Simulation summary

Q: What does DFT-r2SCAN give for orthorhombic In4AuRhSr2 (Amm2)?
A: The density of states at the Fermi energy is 0.43 per eV per atom.

Task: estimate the DFT-r2SCAN result for orthorhombic MnMoB3 (Cmcm).
Answer: density of states at the Fermi energy 0.32 per eV per atom

Q: What does DFT-r2SCAN give for monoclinic Zn11ScSi (C2/m)?
A: The density of states at the Fermi energy is 0.23 per eV per atom.

Q: What does DFT-r2SCAN give for hexagonal CrHf6Si2 (P-62m)?
A: The density of states at the Fermi energy is 0.69 per eV per atom.